ωB97X-V gives the saddle point for the gas-phase NiCl2 + SiHCl3 → Ni(SiCl3)Cl + HCl silylation reaction (along the singlet reaction coordinate) a Ni-Cl distance (breaking bond) of 2.08 Å, a Ni-Cl Mayer bond order (breaking bond) of 0.88, a H-Si distance (breaking bond) of 2.48 Å, a H-Si Mayer bond order (breaking bond) of 0.07, a Ni-Si distance (forming bond) of 2.24 Å and a Ni-Si Mayer bond order (forming bond) of 0.75.